Computed values

Compound  Space group  Theory  Result
β-PbTeO3  -  DFT-r2SCAN  upper limit of the energy barrier to polarisation reversal 234 meV/atom; polar double-well depth (upper bound) 111 meV/atom; intrinsic coercive field Ec (upper bound) 51.0 MV/cm; energy difference ΔE (non-polar reference minus polar structure) 234 meV/atom
CaAu2F12  C2  r²SCAN+rVV10 and r²SCAN  frequency of the most intense Raman mode 598 cm-1; percentage share of the strongest Raman line in the spectrum's area 28; Raman efficiency dS/dΩ of the most intense line 340 ×10⁻⁹ per cm per sr; Raman efficiency summed over all modes 1200 ×10⁻⁹ per cm per sr; isotropic average of the electronic dielectric tensor 2.63
La2YScS6  P2_1/c  DFT-r2SCAN  frequency of the strongest IR mode 213 cm-1; integrated molar absorption coefficient of the strongest IR band 983 km/mol; ΣI_IR 6810 km/mol; highest polar LO phonon frequency 372 cm-1
LaCuSb2  P4/nmm  PBEsol + spin-orbit coupling  plasma energy ħω_p along a 5.4 eV; ħω_p,c 1.8 eV